DFT results

At the r²SCAN+rVV10 level, monoclinic P21/c HfO₂ co-doped with Sr (6.25%) and Mo (6.25%) on the cation sublattice (σ = 0, single SQS configuration, Hf₂₈Sr₂Mo₂O₆₄) shows a Q_Bader(Sr), mean of 1.58 e, a Q_Bader(Hf), mean of 2.72 e, a Q_Bader(Mo), mean of 2.85 e and a Q_Bader(O), mean of -1.33 e.